Within optB88-vdW, monoclinic GeTi3O8 (#10) is found to have a harmonic mean of the directional hole effective masses of 2.073 m₀.
monoclinic V3CrSi3 (vanadium chromium silicide) (#12) was studied in PBE, where its maximum local spin moment equals 0.000 μ_B.
Within MACE-MPA-0 (machine-learned potential), RuIr3O8 (R-3) (remark: without LO-TO splitting) is found to have an ω_max(Γ) of 558 cm^-1.
Within PBE, rhombohedral LiHV2O6 (#146) is found to have a crystal density of 3.802 g/cc, an average distance from each atom to its closest neighbor of 1.653 Å, a cell parameter a of 4.729 Å, a unit-cell parameter c of 13.92 Å and a mean radius of the first coordination shell around the vanadium site of 1.850 Å.
Within rVV10, monoclinic AlB3N4 (#12) (-0.5% equibiaxial strain in (001)) is found to have a cell parameter a of 9.089 Å, a b-axis lattice constant of 5.243 Å, an average distance from each atom to its closest neighbor of 1.501 Å, a distance from nitrogen to the closest atom in its first coordination shell of 1.442 Å and a longest N bond length in the first coordination shell of 1.551 Å.
Within r2SCAN, NaCl-type SnSb (+1% equibiaxial strain in (001)) is found to have an average DOS within approximately ±0.2 eV of the Fermi level of 0.415 states/eV per atom, a mean magnitude of the group velocity on the Fermi surface of 13.79 10⁵ m/s, an E(ε) − E(0) of 2.615 meV per atom and a ⟨σ∥⟩ (tension positive) of 1.457 GPa.
Within r2SCAN, trigonal Hf4ZrNbN6 (hafnium zirconium niobium nitride) (#156) (-1.5% equibiaxial strain in (0001)) is found to have an average DOS within approximately ±0.4 eV of the Fermi level of 0.300 states/eV per atom and a ⟨σ∥⟩ (tension positive) of -7.599 GPa.
orthorhombic GeSi5 (#44) (under uniaxial strain of +3% in the [001] direction) was studied in PBEsol, where its calculated VBM–CBM gap equals 0.27 eV.